clean (100) surface of TiN, (1,3-cyclohexadiene)(p-cymene)ruthenium adsorbed on a full inhibitor layer of acetic acid (bound by AcOH → C2H3O2* + ½ H2; 5.6 per nm²), 1.78 nm² cell, gas at 10 Pa; transition-state theory on r2SCAN+rVV10 (remark: not checked against measurements; with estimated vibrations); common logarithm of the fraction of sites occupied by the intact molecule at equilibrium at 250 °C, disregarding reactions: -9.4
amorphous SiO₂ with 4.1 OH/nm², H2 adsorbed on a full inhibitor layer of butyltrihydroxysilane (bound by Si(nBu)(OH)3 + H* → SiC4H11O2* + H2O; 2.8 per nm²), 1.45 nm² cell, gas at 10 Pa; transition-state theory on rev-vdW-DF2//r2SCAN+rVV10 (remark: r2SCAN+rVV10 missed its lab check on layers' densities and losses; one patch of a glass that a learned potential made; the slab has a lower form); common logarithm of the fraction of sites occupied by the intact molecule at equilibrium at 250 °C, disregarding reactions: -7.4
amorphous HfO₂ with 6.7 OH/nm², trichloro(cyclopentadienyl)hafnium adsorbed on a full inhibitor layer of acetic acid (bound by AcOH + OH* → C2H3O2* + H2O; 6.7 per nm²), 1.19 nm² cell, gas at 10 Pa; transition-state theory on ωB97M-V//r2SCAN+rVV10 (remark: not checked against measurements; one patch of a glass that a learned potential made; with estimated vibrations); common logarithm of the fraction of sites occupied by the intact molecule at equilibrium at 250 °C, disregarding reactions: -4.3
W(110), with half a layer of O in threefold hollows (2×1), bis(ethylcyclopentadienyl)ruthenium adsorbed on a full inhibitor layer of aniline (bound by aniline → C6H6N* + ½ H2; 3.5 per nm²), less one molecule per cell,, 1.70 nm² cell, gas at 10 Pa; transition-state theory on r2SCAN+rVV10 (remark: not checked against measurements; with estimated vibrations); common logarithm of the fraction of sites occupied by the intact molecule at equilibrium at 250 °C, disregarding reactions: -3.7
clean (111) facet of Cu, (cyclopentadienyl)tris(dimethylamido)hafnium adsorbed on a full inhibitor layer of isopropanol (bound by iPrOH → C3H7O* + ½ H2; 3.4 per nm²), less one molecule per cell,, 1.48 nm² cell, gas at 10 Pa; transition-state theory on rev-vdW-DF2//r2SCAN+rVV10 (remark: not checked against measurements; with estimated vibrations); common logarithm of the fraction of sites occupied by the intact molecule at equilibrium at 250 °C, disregarding reactions: -7.2
bare Ru(0001), bis(cyclopentadienyl)cobalt adsorbed on a full inhibitor layer of butanethiol (bound by BuSH → C4H9S* + ½ H2; 5.7 per nm²), 1.57 nm² cell, gas at 10 Pa; transition-state theory on rev-vdW-DF2//r2SCAN+rVV10 (remark: not checked against measurements; with estimated vibrations); common logarithm of the fraction of sites occupied by the intact molecule at equilibrium at 250 °C, disregarding reactions: -8.1
Ge(100)-p(2×2) (bare surface, buckled dimers), Si2H6 adsorbed, 1.28 nm² cell, gas at 10 Pa; transition-state theory on r2SCAN+rVV10; common logarithm of the fraction of sites occupied by the intact molecule at equilibrium at 250 °C, disregarding reactions: -6.6
amorphous MoO₃, OH coverage 4.1 nm⁻² (native MoOx model), H2O adsorbed on a full inhibitor layer of 3-hexyne (bound by hexyne + H* → C6H11*; 2.7 per nm²), 1.46 nm² cell, gas at 10 Pa; transition-state theory on r2SCAN+rVV10 (remark: this method missed its lab check on layers' densities and losses; one patch of a glass that a learned potential made); common logarithm of the fraction of sites occupied by the intact molecule at equilibrium at 250 °C, disregarding reactions: -3.6